Within HSE12, a film, in (110) orientation, of NiCo2Ru2Si10 (roughly 9 angstroms thick, using the ordered phase's crystallographic axes, outermost cobalt atoms replaced by iridium) is found to have a computed band gap of 0.00 eV. Mo substituting for V in V2W [Fd-3m] (1 in 16) was studied in HSE06, where its substitution energy equals 0.72 eV. Within r2SCAN, Sc substituting for Pt in Pt2Al3 [P-3m1] (1 in 18) is found to have a substitution energy of 3.93 eV. Within LDA, a neutral Pt vacancy (site 2 of 2) in SnPt3Se8 [P-3m1] (36-atom cell) is found to have a density of states within about 0.4 eV of the Fermi level of 0.343 states/eV per atom. Within r2SCAN+D3(BJ)+SOC, a nanosheet of Sn4GeSSe9 [Cm, monoclinic] (number of layers: 1) (remark: doubtful: it includes the strain energy of another functional's geometry) is found to have an energy of formation of -0.31 eV/atom. A neutral W-site vacancy (next to 8 W) in MoW4Nb [P3m1, trigonal] (36-atom supercell, referenced to the pure elements) was studied in HSE06 (remark: doubtful: it includes the strain energy of another functional's geometry), where its defect formation energy equals 5.07 eV. the Ru5Nb3Ti2 (100) surface [C2/m, monoclinic] (film 6.5 angstroms in thickness) was studied in PBEsol, where its density of states within about 0.2 eV of the Fermi level equals 1.012 states/eV per atom. Within HSE06, V3S4 [P63/m] is found to have a density of states within about 0.4 eV of the Fermi level of 0.247 states/eV per atom.